Computed values

Within N12, the (11-20) facet of LuCuSi [P6<sub>3</sub>/mmc, no. 194] (film 6.1 angstroms in thickness) is found to have an average DOS within approximately ±0.2 eV of the Fermi level of 0.805 states/eV per atom.
Within DFT (r2SCAN), a thin film exposing the (10-10) face of NiGe (ca. 10 Å thick, outermost nickel exchanged for ruthenium) is found to have an average DOS within approximately ±0.2 eV of the Fermi level of 0.650 states/eV per atom.
The (100) facet of Zr<sub>3</sub>Nb<sub>2</sub>N<sub>5</sub> [C2/m, no. 12] (film 4.6 angstroms in thickness) was studied in DFT (r2SCAN), where its average DOS within approximately ±0.2 eV of the Fermi level equals 0.636 states/eV per atom.
The (10-10) facet of Sc<sub>3</sub>RhGa<sub>3</sub>Si<sub>2</sub> [P-62m, no. 189] (film 22.6 angstroms in thickness) was studied in DFT (PBEsol), where its average DOS within approximately ±0.2 eV of the Fermi level equals 0.357 states/eV per atom.
Within DFT (PBEsol), the (10-10) facet of Co<sub>5</sub>Al [P-62m, no. 189] (film 14.9 angstroms in thickness) is found to have an average DOS within approximately ±0.2 eV of the Fermi level of 1.183 states/eV per atom, a spin polarization around the Fermi energy of -60.54 % and a maximum local spin moment of 1.649 μB.
The (10-11) surface of PtPd2Ge4 [R-3m] (13.5 Å film) was studied in DFT (r2SCAN), where its average DOS within approximately ±0.2 eV of the Fermi level equals 0.360 states/eV per atom.
Within DFT (PBEsol), the (110) facet of Ta<sub>5</sub>WRu<sub>4</sub> [P4/mmm, no. 123] (film 9.0 angstroms in thickness) is found to have an average DOS within approximately ±0.2 eV of the Fermi level of 0.695 states/eV per atom.
Ca2AgIn [Pmma] was studied in WC (remark: doubtful), where its average DOS within approximately ±0.2 eV of the Fermi level equals 0.609 states/eV per atom.
AgInSeTe [R3m, no. 160] was studied in DFT (PBEsol), where its average DOS within approximately ±0.2 eV of the Fermi level equals 0.279 states/eV per atom, its Fermi-surface average of v<sub>F</sub> equals 3.429 10⁵ m/s, its Voigt–Reuss–Hill shear modulus equals 9.18 GPa, its Young's modulus E in the Hill approximation equals 25.89 GPa, its elastic stiffness constant C<sub>11</sub> equals 64.19 GPa and its elastic stiffness constant C<sub>12</sub> equals 49.29 GPa.
The (010) facet of Rh<sub>3</sub>GeBi<sub>2</sub> [Cmc2<sub>1</sub>, no. 36] (film 10.1 angstroms in thickness) was studied in DFT (PBEsol) (remark: doubtful: the cell, or its vacuum, may be too small for this result), where its average DOS within approximately ±0.2 eV of the Fermi level equals 0.542 states/eV per atom.
Mg<sub>2</sub>NbPd<sub>3</sub> [P4/mmm, no. 123] was studied in SG4, where its average DOS within approximately ±0.2 eV of the Fermi level equals 0.413 states/eV per atom.
Within DFT (PBEsol), a thin film exposing the (110) face of Rh<sub>8</sub>Pt (≈11-Å-thick layer, film plane {100} in the underlying cubic frame, outermost Rh exchanged for Au) is found to have an average DOS within approximately ±0.2 eV of the Fermi level of 1.189 states/eV per atom.
The (110) facet of YAg<sub>2</sub>Al<sub>2</sub> [P4/nmm, no. 129] (film 4.2 angstroms in thickness) was studied in N12 (remark: doubtful), where its average DOS within approximately ±0.2 eV of the Fermi level equals 0.909 states/eV per atom.
Within DFT (PBEsol), AgCu<sub>5</sub> [Amm2, no. 38] is found to have an average DOS within approximately ±0.2 eV of the Fermi level of 0.314 states/eV per atom, a Voigt–Reuss–Hill shear modulus of 45.38 GPa, a Young's modulus E in the Hill approximation of 124.0 GPa, a ν<sub>VRH</sub> of 0.366, a v<sub>L</sub> (polycrystal) of 4.740 km/s and a shear sound speed (polycrystalline) of 2.177 km/s.
Within DFT-LDA, PdNiSn [P2<sub>1</sub>/m, no. 11] is found to have an average DOS within approximately ±0.2 eV of the Fermi level of 0.397 states/eV per atom.
The (100) surface of IrPdGe2 [Pmn21] (10.9 Å film) was studied in DFT (r2SCAN), where its average DOS within approximately ±0.2 eV of the Fermi level equals 0.327 states/eV per atom.
CoSeS [P3m1, no. 156] was studied in DFT (r2SCAN), where its average DOS within approximately ±0.2 eV of the Fermi level equals 0.581 states/eV per atom and its Fermi-surface average of v<sub>F</sub> equals 4.178 10⁵ m/s.
The (10-11) surface of Cu2SnP2 [P-3m1] (11.8 Å film) was studied in HISS, where its average DOS within approximately ±0.2 eV of the Fermi level equals 0.294 states/eV per atom.
The (11-20) facet of LaZrNi<sub>2</sub>Ge<sub>2</sub> [P-3m1, no. 164] (film 6.3 angstroms in thickness) was studied in DFT (PBEsol), where its average DOS within approximately ±0.2 eV of the Fermi level equals 0.966 states/eV per atom.
The (110) surface of α-ZrSi [Pnma] (6.6 Å film) was studied in HSE03, where its average DOS within approximately ±0.2 eV of the Fermi level equals 0.334 states/eV per atom.
Within HISS, Ca2Pd2Cu [Immm] is found to have an average DOS within approximately ±0.2 eV of the Fermi level of 0.251 states/eV per atom.
MoFe<sub>2</sub>Al [Fm-3m, no. 225] was studied in MGGAC (remark: not the ground state; doubtful), where its average DOS within approximately ±0.2 eV of the Fermi level equals 1.008 states/eV per atom, its Fermi-surface average of v<sub>F</sub> equals 2.608 10⁵ m/s, its spin polarization around the Fermi energy equals -49.09 % and its maximum local spin moment equals 2.006 μB.
Within v2-sregTM, a (001) film of Hf2PtAu (about 13 Å thick (on the ordered crystal's own axes), with Zr for the outermost Hf) is found to have an average DOS within approximately ±0.2 eV of the Fermi level of 0.722 states/eV per atom.
Within hybrid DFT (HSE06), the (001) facet of Sc<sub>2</sub>NiCu<sub>6</sub> [C2/m, no. 12] (film 11.2 angstroms in thickness) is found to have an average DOS within approximately ±0.2 eV of the Fermi level of 0.402 states/eV per atom.